Simulation summary

Within DD-PBE0 on HSE06 geometries, the complex formed by boron at the gallium position and manganese at the gallium position in wurtzite GaN (charge +2, spin 1, about Cs symmetry, nucleus: Ga with 4 N at 1.93 to 2.02 Å, 3.2 Å from the atom with the most spin, mean of 2 alike) is found to have a ⁶⁹Ga quadrupole coupling constant of 24.1 MHz and a spin-up minus spin-down electron count in the atom's Voronoi cell of 0.006 electrons.
Within DD-PBE0 on HSE06 geometries, the complex formed by magnesium at the gallium position and magnesium at the gallium position in beta-Ga2O3 (No. 12) (charge +1, spin 3/2, on the Ga site with 6 O at a mean 2.00 Å and the Ga site with 6 O at a mean 2.00 Å, about C1 symmetry, nucleus: Ga with 4 O at 1.81 to 1.91 Å, 3.63 Å from the atom with the most spin) is found to have a ⁶⁹Ga quadrupole coupling constant of 32.3 MHz and a spin-up minus spin-down electron count in the atom's Voronoi cell of -0.005 electrons.